r²SCAN predicts that tetragonal BeZnSi₂As₄ in I4̄ has a density of 4.43 g/cm^3, an energy above the convex hull of competing phases of 10 meV/atom and a cohesive energy (E_coh) of 3.54 eV atom⁻¹.